Computed values

r2SCAN predicts that Ge substituting for Al in Y2CoAl (P4/mmm) (1 in 8) has a substitution energy of -0.72 eV.
PET-OMat-S (machine-learned potential) predicts that Ta incorporated on the Nb sublattice in Nb2Ru6B (Fm-3m) (site fraction 1/8) has a substitution energy of -0.32 eV.
MS-PBEl gives Re incorporated on the Pd sublattice in atokite (Pd3Sn) (site fraction 1/24) (remark: doubtful: it includes the strain energy of another functional's geometry) a substitution energy of 2.75 eV.
optB88-vdW gives Ge incorporated on the In sublattice in BaInSnH (P3m1) (site fraction 1/9) (remark: doubtful: it includes the strain energy of another functional's geometry) a substitution energy of 0.43 eV.
PET-OMat-S+D3(BJ) (machine-learned potential) predicts that Zn substituting for In (site 2 of 2) in epsilon-InSe (P-6m2) (1 in 16) has a substitution energy of 0.40 eV.
PBEsol gives Bi substituting for Si (14-fold site) in Ti2NbSi6 (C222) (1 in 24) a substitution energy of 2.20 eV.
LDA gives Au incorporated on the Ir sublattice in RuIr (I41/amd) (site fraction 1/16) (remark: doubtful: it includes the strain energy of another functional's geometry) a substitution energy of 1.37 eV.
PBEsol predicts that In incorporated on the Zn sublattice in AuCu2Zn (P4/mmm) (site fraction 1/8) has a substitution energy of 0.44 eV.